Calculated properties

According to GGA-PBEsol, the (100) facet of rutile GeO2 (8.9 Å thick) has a surface energy of 1.11 J/m².
According to WC, a neutral vacancy on the As sublattice in Ni2PAs (space group C2/m) (periodic cell with 32 atoms) has a density of states within about 0.4 eV of the Fermi level of 0.510 states/eV per atom.
At the revTPSS level, a neutral Al antisite on the Ga site in Ga2AlAs3 (space group Imm2) (30-atom supercell, referenced to the pure elements) (remark: doubtful: it includes the strain energy of another functional's geometry) shows a formation energy of -0.29 eV.
According to HSE06@PBE, the (11-20) facet of SiGe (space group R-3m) (H-capped slab of thickness 3.9 Å) has a computed smallest direct gap of 2.819 eV.
At the GGA-PBE level, a neutral Zn vacancy in MgCd2ZnS4 (space group P3m1) (32-atom cell) (remark: doubtful: the moment doesn't fit the electron count, so bands are partly filled on this k-mesh) shows a net spin moment of the cell of 0.603 μB and a largest spin moment on one atom of 0.184 μB.
At the MACE-MPA-0 (machine-learned potential) level, Co (space group Im-3m) shows an elastic constant C11 of 196.3 GPa, an elastic constant C12 of 209.2 GPa and an elastic constant C44 of 162.8 GPa.
According to optB88-vdW, orthorhombic PtSi (space group Pnma) has a density of states within about 0.2 eV of the Fermi level of 0.234 states/eV per atom.
According to MACE-MPA-0 (machine-learned potential), an As-for-S substitution (site 3 of 4) in NbW3S8 (space group Pmm2) (site fraction 1/16) (remark: doubtful: it includes the strain energy of another functional's geometry) has a substitution energy of 1.60 eV.
According to r²SCAN, a Sr-for-K substitution in K2PdCl4 (space group P4/mmm) (site fraction 1/8) has a lattice constant a of 7.038 Å, a lattice constant c of 4.035 Å, a mean distance from the doped site to its 8 nearest neighbours of 3.046 Å and a change in volume per atom of -2.299 %.
According to GGA-PBEsol, the (11-20) facet of Al2CS (space group P3m1) (6.9 Å thick) has a surface energy of 1.23 J/m².
According to PBE+D3(BJ), Te substituting for P (site 2 of 3) in In5AlP6 (space group P-4m2) (1 in 12) (remark: doubtful: it includes the strain energy of another functional's geometry) has a substitution energy of 1.01 eV.
At the GGA-PBEsol level, D03 Mn3Ga (remark: not the ground state) shows a lattice constant a of 5.670 Å, a density of 8.545 g/cm³, a mean distance to the nearest neighbour of 2.455 Å and a shortest distance between two atoms of 2.455 Å. As measured, Mn3Ga (D0_3, Fm-3m) has a = 5.91 Å (cubic, out-of-plane parameter, film on V (001)). As measured, Mn3Ga (tetragonal, I4/mmm) has a density of 7184 kg/m³ (300 K, from X-ray cell).